scalar-relativistic r²SCAN run on an isolated pair of neutral P and W atoms, lowest electronic state found, relative to the separate atoms (remark: not checked against measurements; lacks spin-orbit coupling, which matters here) finished: interatomic potential at 0.9 Å = 192.8 eV, interatomic potential at 1 Å = 121.0 eV, interatomic potential at 1.1 Å = 76.51 eV, interatomic potential at 1.2 Å = 48.93 eV, interatomic potential at 1.3 Å = 30.48 eV, interatomic potential at 1.4 Å = 18.26 eV
scalar-relativistic LDA run on pair of neutral He and Ta atoms in vacuum, lowest electronic state found, relative to the separate atoms (remark: not checked against measurements; lacks spin-orbit coupling, which matters here) finished: interatomic potential at 0.6 Å = 139.0 eV, interatomic potential at 0.7 Å = 82.30 eV, interatomic potential at 0.8 Å = 50.62 eV, interatomic potential at 0.9 Å = 31.72 eV, interatomic potential at 1 Å = 19.94 eV, interatomic potential at 1.1 Å = 12.37 eV
scalar-relativistic r²SCAN run on pair of neutral Cd and Sb atoms in vacuum, lowest electronic state found, relative to the separate atoms (remark: not checked against measurements) finished: interatomic potential at 0.8 Å = 689.2 eV, interatomic potential at 0.9 Å = 438.9 eV, interatomic potential at 1 Å = 283.1 eV, interatomic potential at 1.1 Å = 182.0 eV, interatomic potential at 1.2 Å = 117.1 eV, interatomic potential at 1.3 Å = 75.73 eV
scalar-relativistic ωB97M-V run on pair of neutral Si and Ar atoms in vacuum, lowest electronic state found, relative to the separate atoms (remark: not checked against measurements) finished: interatomic potential at 2.8 Å = 0.001 eV
scalar-relativistic CCSD(T) run on an isolated pair of neutral Ge and Au atoms, lowest electronic state found, relative to the separate atoms (remark: not checked against measurements) finished: interatomic potential at 1.5 Å = 17.55 eV, interatomic potential at 1.6 Å = 9.698 eV, interatomic potential at 1.8 Å = 1.530 eV, interatomic potential at 2 Å = -1.621 eV, interatomic potential at 2.2 Å = -2.633 eV
scalar-relativistic r²SCAN run on pair of neutral Zn and In atoms in vacuum, lowest electronic state found, relative to the separate atoms (remark: not checked against measurements) finished: interatomic potential at 2.2 Å = 0.438 eV, interatomic potential at 2.4 Å = -0.166 eV, interatomic potential at 2.6 Å = -0.382 eV
scalar-relativistic ωB97M-V run on pair of neutral Cu and Ga atoms in vacuum, lowest electronic state found, relative to the separate atoms (remark: not checked against measurements) finished: interatomic potential at 2 Å = -1.389 eV
scalar-relativistic Hartree-Fock run on pair of neutral Ga and Re atoms in vacuum, lowest electronic state found, relative to the separate atoms (remark: not checked against measurements) finished: interatomic potential at 0.8 Å = 461.4 eV, interatomic potential at 0.9 Å = 280.8 eV
scalar-relativistic r²SCAN run on pair of neutral K and Te atoms in vacuum, lowest electronic state found, relative to the separate atoms (remark: not checked against measurements) finished: interatomic potential at 0.25 Å = 10199.3 eV, interatomic potential at 0.3 Å = 6715.2 eV, interatomic potential at 0.35 Å = 4530.8 eV, interatomic potential at 0.4 Å = 3185.5 eV, interatomic potential at 0.45 Å = 2319.1 eV, interatomic potential at 0.5 Å = 1741.0 eV
scalar-relativistic Hartree-Fock run on pair of neutral C and Hf atoms in vacuum, lowest electronic state found, relative to the separate atoms (remark: not checked against measurements) finished: interatomic potential at 0.2 Å = 6927.4 eV, interatomic potential at 0.25 Å = 4203.6 eV, interatomic potential at 0.3 Å = 2736.0 eV, interatomic potential at 0.35 Å = 1848.9 eV, interatomic potential at 0.4 Å = 1279.5 eV, interatomic potential at 0.45 Å = 907.4 eV
scalar-relativistic MP2 run on pair of neutral Mg and W atoms in vacuum, lowest electronic state found, relative to the separate atoms (remark: not checked against measurements; lacks spin-orbit coupling, which matters here; less sure, as one determinant describes the pair poorly) finished: interatomic potential at 0.9 Å = 164.1 eV
scalar-relativistic ωB97M-V run on pair of neutral Pd and Ta atoms in vacuum, lowest electronic state found, relative to the separate atoms (remark: not checked against measurements) finished: interatomic potential at 0.4 Å = 7573.3 eV, interatomic potential at 0.45 Å = 5244.7 eV, interatomic potential at 0.5 Å = 3690.6 eV, interatomic potential at 0.6 Å = 1973.9 eV, interatomic potential at 0.7 Å = 1124.2 eV, interatomic potential at 0.8 Å = 653.2 eV